Calculated properties

formula  system  functional  remark  κph at T = 200 K [W m-1 K-1]  κph at T = 400 K [W m-1 K-1]  κph at T = 600 K [W m-1 K-1]
rutile tin dioxide  Pt-on-Sn substitution, neutral defects, 1 × 10²⁰ cm⁻³, directionally averaged  PBEsol (partly with r2SCAN force constants) + T-matrix and Boltzmann transport  the same calculation in r2SCAN missed its lab check  53.2  24.7  16.0